DFT results

La3N2S (space group C2/m) | DFT (PBEsol) | density of states within about 0.4 eV of the Fermi level: 0.252 states/eV per atom
TiNb2Al9 intermetallic (space group P-3m1, #164) | hybrid DFT (HSE06) | density of states within about 0.4 eV of the Fermi level: 0.419 states/eV per atom
B1 C1 Ti2 (space group P-3m1, #164) | DFT (r2SCAN) | density of states within about 0.4 eV of the Fermi level: 0.350 states/eV per atom
Au1 Cu1 Ge1 La2 Sn1 Zn4 (space group Amm2, #38) | AM05 | density of states within about 0.4 eV of the Fermi level: 0.407 states/eV per atom
BaAlAs2O8 (space group P-3m1), on the lattice of BaAlP2O8 | DFT (PBEsol) | density of states within about 0.4 eV of the Fermi level: 0.534 states/eV per atom
Sc3RuAl2 (space group P4/mmm) | DFT (r2SCAN) | density of states within about 0.4 eV of the Fermi level: 0.356 states/eV per atom
yttrium hafnium zirconium phosphide Y4HfZrP6 (space group Cmmm, #65) | hybrid DFT (HSE06) | density of states within about 0.4 eV of the Fermi level: 0.217 states/eV per atom | shear modulus (Hill average): 75.93 GPa | Young's modulus (Hill average): 184.7 GPa | highest zone-centre vibration of the computed cell: 339.5 cm⁻¹ | energy of mixing from Y2ZrP3 and Y2HfP3 in the I4/mmm structure: -0.352 meV/atom | Poisson's ratio (Hill average): 0.216
mercury scandium gold silicide HgScAu2Si2 (space group Amm2, #38) | rMS-RPBEl | density of states within about 0.4 eV of the Fermi level: 0.289 states/eV per atom
titanium niobium silicide TiNb2Si2 (space group P4/mbm, #127) | MS1 | density of states within about 0.4 eV of the Fermi level: 0.344 states/eV per atom
MnIr3 intermetallic (space group P4/mmm, #123), +2.25% biaxial strain in the (110) plane, other dimensions held | DFT (r2SCAN) (remark: not the ground state) | density of states within about 0.4 eV of the Fermi level: 0.979 states/eV per atom | highest zone-centre vibration of the computed cell: 220.3 cm⁻¹ | largest spin moment on one atom: 3.639 μB | energy relative to the unstrained cell: 28.48 meV/atom | mean in-plane stress, positive in tension: 13.60 GPa
Ba5In intermetallic (space group P4/mmm, #123) | DFT (LDA) | density of states within about 0.4 eV of the Fermi level: 1.484 states/eV per atom
Y3InSc4Te4 (space group I4mm) | TM | density of states within about 0.4 eV of the Fermi level: 0.886 states/eV per atom
Mg2Y6Ga3Si (space group I4mm), -0.8% biaxial strain in the (001) plane | rev-vdW-DF2 | density of states within about 0.4 eV of the Fermi level: 0.689 states/eV per atom
Hf2TiZr6Ag3 (space group Cmmm) | WC | density of states within about 0.4 eV of the Fermi level: 0.881 states/eV per atom
tantalum niobium sulfide TaNb5S6 (space group P-31m, #162), +3% biaxial strain in the (0001) plane, other dimensions held | TM | density of states within about 0.4 eV of the Fermi level: 0.648 states/eV per atom | energy relative to the unstrained cell: 31.60 meV/atom | mean in-plane stress, positive in tension: 10.71 GPa
WMo2Cr intermetallic (space group P4mm, #99) | DFT (PBEsol) | density of states within about 0.4 eV of the Fermi level: 0.660 states/eV per atom